Calculations on Rb3MgTiBr9 (space group No. 173) with r2SCAN yield a computed Kane parameter E_p for the transition across the lowest direct bandgap of 0.00 eV.

With r2SCAN, we obtain for Bi2Te (space group No. 164) a shear modulus μ of 10 GPa and an elastic modulus (E) of 28 GPa.

With Boltzmann equation in r2SCAN+U, we obtain for InMoO3 (space group No. 148) (temperature: 300) (remark: without scattering by spins) a κ_l,avg at T = 300 K from r²SCAN+U of 15.7 W/mK, a κ_lat along the lowest-conductivity axis (T = 300 K, BTE, r²SCAN+U) of 14.85 W/mK and a r2SCAN+U Boltzmann-transport phonon thermal conductivity anisotropy factor (highest/lowest direction) at T = 300 K of 1.18.

With HSE06, we obtain for FeOCl-type titanium nitride iodide a computed energy gap of 0.54 eV.

Calculations on Cd2GeSiP4 (space group No. 82) with r2SCAN yield a volume per atom of 21.8 Å^3/atom.

Calculations on LaZnGa2AlP4O (space group No. 160) (temperature: 300) with Boltzmann equation in PET-MAD, on a structure that the potential relaxed and DFT didn't yield an average κ_L at 300 K (MLIP, BTE) of 12.53 W/mK, a lattice contribution to the thermal conductivity at 300 K, maximum over all directions (Boltzmann transport, machine-learnt potential) of 15.14 W/mK, a smallest principal value of the MLIP-based BTE lattice thermal conductivity tensor at 300 K of 7.29 W/mK, an anisotropy factor κ_lat(max)/κ_lat(min) at T = 300 K from the BTE with MLIP force constants of 2.08, an average lattice thermal conductivity without isotope scattering at 300 K from the Boltzmann transport equation with a machine-learned interatomic potential of 12.80 W/mK and a MLIP-BTE average phonon linewidth normalized by frequency at 300 K of 1.17 %.

Calculations on Ba3Al2ThO8 (space group No. 14) with HSE06 yield a computed minimum direct band gap of 5.27 eV.

Calculations on CaTi3O7 (space group No. 15) with r2SCANh yield a total magnetic moment per atom of 0.00 μ_B/atom.

With r2SCAN, we obtain for LiAl7 (space group No. 225) a total magnetic moment per atom of 0.00 μ_B/atom.

With r2SCAN, we obtain for NaTaO2 (space group No. 11) a shear modulus μ of 94 GPa and an elastic modulus (E) of 231 GPa.

With r2SCAN, we obtain for tetragonal LaVO4 (space group I41/amd) a ρ of 4.62 g cm⁻³, an E_compound − E_competing phases of -172 meV per atom and an atomisation energy per atom of 6.61 eV/atom.

Calculations on TaNbMn2Co4 (space group No. 123) with r2SCAN yield a total magnetic moment per atom of 1.50 μ_B/atom.

Calculations on Cu6Cr3RhMo4O24 (space group No. 15) with HSE06, on the structure from r2SCAN, of the electrons alone, at long wavelengths yield an optical anisotropy Δn of 0.025 and a refr. index of 2.775.

With a learned potential, at 300 K with vibrations, on a structure that the potential relaxed and DFT didn't, we obtain for phosphorus oxynitride (space group No. 88) a volume at 300 K from a machine-learned potential including vibrational effects of 15.36 Å^3/atom.

Calculations on CaSi2B2O8 (space group No. 2) with HSE06 yield a computed energy gap of 8.03 eV.

With r2SCAN, we obtain for MnFeCo4AlSi (space group No. 123) a ρ of 7.52 g cm⁻³, an E_compound − E_competing phases of 10 meV per atom, an atomisation energy per atom of 4.80 eV/atom and a Fermi-level density of states of 0.24 per eV per atom.

With r2SCAN, for the best-conducting or the mean polarisation, we obtain for Ti2N2F (space group No. 139) (remark: above a zero of ε1 at 1.83 eV that is too damped to count) a lowest plasmon energy (best-conducting or mean polarization) of 12.17 eV.

Calculations on germanium disulfide (space group No. 115) (temperature: 300) with r2SCAN+rVV10 yield a r2SCAN BTE lattice thermal conductivity along c at 300 K of 1.64 W/mK.

Calculations on NaIO3 (space group Pnma) (temperature: 300) with r2SCAN yield a lattice contribution to the thermal conductivity at 300 K, maximized over direction (Boltzmann equation, r2SCAN functional) of 1.71 W/mK, a r2SCAN-BTE orientationally averaged lattice thermal conductivity at 300 K in the isotopically pure limit of 1.58 W/mK, a Γ_4ph/Γ_total of heat-carrying phonons at 300 K (r2SCAN, BTE) of 15.0 %, a mean free path above which phonons carry half of the heat at 300 K (Boltzmann transport, r²SCAN) of 8.2 nm, a lattice thermal conductivity κ_a at 300 K from r2SCAN BTE calculations of 1.49 W/mK and a r2SCAN lattice thermal conductivity κ_L in the b direction at 300 K from the phonon Boltzmann equation of 1.71 W/mK.

With HSE06, we obtain for Cs2Si2Te2S3 (space group P213) a computed energy gap of 3.01 eV.

Calculations on GeSb2B6N6Te (space group P3) with HSE06 yield a computed energy gap of 0.71 eV.

Calculations on WFe5Al2 (space group No. 166) with revTPSS yield a volume per atom of 11.6 Å^3/atom.

Calculations on Li2CuAl (space group No. 216) with PBEsol yield an E_f of -0.17 eV/atom.

Calculations on Cu5Sn (space group F-43m) with first-order quasi-harmonic phonons in HSE06 (with r2SCAN's k-mesh correction) yield an absolute ratio of negative- to positive-Grüneisen mode contributions to thermal expansion at 300 K (HSE06) of 0.00 %.

Calculations on LaNdO2(O2) (space group No. 8) with r2SCAN yield a bulk modulus K of 135 GPa.

Calculations on the (100) surface of TaMoO4 (space group Cmmm) with r2SCAN+U yield an E_surf of 0.89 J m⁻².

With an independent-particle absorption spectrum (r2SCAN+U), we obtain for CaCu3O4 (space group No. 223) a maximum theoretical power conversion efficiency (PCE) of a solar absorber layer 100 nm thick of 16.2 %.

Calculations on Zr3Zn4Al5 (space group Pmmm) with r2SCAN yield a volume per atom of 16.6 Å^3/atom.

With r2SCAN, we obtain for L12 Fe3Ge a computed energy gap of 0.00 eV.

With r2SCAN+rVV10, we obtain for Na2(H2O2)(PF6)2 (space group No. 2) a volume per atom of 11.3 Å^3/atom.

Calculations on Gd3ScO6 (space group No. 36) with r2SCAN, at 300 K with vibrations yield a r2SCAN volume at 300 K including vibrational effects of 14.22 Å^3/atom.

Calculations on Cs2Pt3Se4 (space group No. 69) with r2SCAN+rVV10 yield an E_f of -0.81 eV/atom.